diamond cubic elemental silicon [No. 227], N_Si-Au_Si complex, charge 0, spin 1, about C3v symmetry, nucleus: Si with 3 Si at 2.34 Å and 1 Au at 2.41 Å, 2.41 Å from the atom with the most spin, mean of 3 alike by r²SCAN on HSE06 geometries (remark: the ground state is unsure) -> local spin population from Voronoi analysis 0.251 electrons